{"formula": "Mg4AgAu3", "sg": "Im-3m", "xc": "WC", "remark": "doubtful: it includes the strain energy of another functional's geometry", "mixing energy relative to MgAu and MgAg in the Pm3̄m structure [meV per atom]": -5.372}